DFT results

| crystal | space group | theory | remark | top zone-centre optical mode [1/cm] |
|---|---|---|---|---|
| BaLaAu2Sn2 | P-3m1 | PET-OMat-S (machine-learned potential) | without LO-TO splitting | 146 |